Computed values

orthorhombic Ag2LiAsTeS3 (Pmn21, #31) was studied in hybrid DFT (HSE06), where its computed Eg^dir equals 1.40 eV. Within hybrid DFT (HSE06), TlAsSe2 (Cc) is found to have a computed Eg^dir of 1.24 eV.